Simulation summary

crystal & space group & method & density of states within about 0.2 eV of the Fermi level [states/eV per atom] \\
\hline
PtSi2 & Pnnm & HSE06 & 0.266 \\